Simulation summary

1. Y2RuZnC (P4/mmm): MACE-MPA-0 (machine-learned potential) formation enthalpy -0.42 eV per atom
2. wurtzite magnesium selenide: HSE06 m_e* 0.21 mₑ